Calculated properties

r2SCAN run on extra Mo atom in organosilicate glass (SiCOH) with CH2 as a quarter of its bridges, E_F = E_CBM − E_g/2 (remark: not checked against measurements; the glass is a bond-switching model; no lower charge was tried) finished: minimum-energy charge state q = 1 e
HSE06 on r2SCAN geometries run on Al_i in amorphous Sc2O3, E_F = E_CBM − E_g/2 (remark: not checked against measurements; a learned potential made the glass) finished: minimum-energy charge state q = 3 e